- an O vacancy near the interface of amorphous HfO2 on amorphous In2O3, 0.3 Å into the amorphous In2O3 from interface 2, at a site bonded to 2 Hf + 2 In: r²SCAN (remark: one site in one model; shallow levels aren't counted; the defect moves or rebonds away from this site; a lower structure may be missing) thermodynamically stable charge state for all Fermi levels in the gap of amorphous In₂O₃ 2 e